Computed values

PdPt3Fe4 [Pmmm, orthorhombic] | EAM (force field) | lowest optical phonon frequency at Γ (imaginary shown as negative) 83.19 cm-1
Sn4CuCoNi2 [P-3m1, trigonal] | MACE-MPA-0 (machine-learned potential) | lowest optical phonon frequency at Γ (imaginary shown as negative) 77.11 cm-1
FeNi6Zn [P4/mmm] | MACE-MPA-0 (machine-learned potential) | lowest optical phonon frequency at Γ (imaginary shown as negative) 139.6 cm-1
Pd5Ru4 [I4/mmm, tetragonal] | PBEsol | lowest optical phonon frequency at Γ (imaginary shown as negative) 113.6 cm-1
Al7N5P2 [R3m, rhombohedral] | PET-OMat-S (machine-learned potential) | lowest optical phonon frequency at Γ (imaginary shown as negative) 70.12 cm-1
NiTiSi3 [Cmmm, orthorhombic] | HSE06 | lowest optical phonon frequency at Γ (imaginary shown as negative) 74.06 cm-1
Ga4Ni [P3_121, trigonal] | SevenNet-l3i5 (machine-learned potential) | lowest optical phonon frequency at Γ (imaginary shown as negative) 39.27 cm-1
MgNaAsI6 [P312, trigonal] | SevenNet-l3i5+D3(BJ) (machine-learned potential) | lowest optical phonon frequency at Γ (imaginary shown as negative) 27.25 cm-1
Hg3BeS2Te2 [R3m, rhombohedral] | r2SCAN | lowest optical phonon frequency at Γ (imaginary shown as negative) 10.63 cm-1
NiAs-type palladium monotelluride, shear strain of +2.25% between the [1-100] and [0001] directions | SevenNet-0 (machine-learned potential) | lowest optical phonon frequency at Γ (imaginary shown as negative) 44.01 cm-1
PtFe2V3 [P3m1, trigonal] | MACE-MPA-0 (machine-learned potential) | lowest optical phonon frequency at Γ (imaginary shown as negative) -25.52 cm-1
TaLiSe2 [P6_3/mmc, hexagonal], cell parameters taken from LiTaS2 | r2SCAN | lowest optical phonon frequency at Γ (imaginary shown as negative) 55.95 cm-1
TaTiO4 [Cmc2_1, orthorhombic] | MACE-MPA-0 (machine-learned potential) | lowest optical phonon frequency at Γ (imaginary shown as negative) 35.69 cm-1
Ti5MoRh4 [P4/mmm] | MACE-MPA-0 (machine-learned potential) | lowest optical phonon frequency at Γ (imaginary shown as negative) 50.13 cm-1
ZrSc2Cd [P4/mmm, tetragonal] | SevenNet-l3i5 (machine-learned potential) | lowest optical phonon frequency at Γ (imaginary shown as negative) 60.78 cm-1
Cr7Si [I4/mmm, tetragonal] | MACE-MPA-0 (machine-learned potential) | lowest optical phonon frequency at Γ (imaginary shown as negative) 141.1 cm-1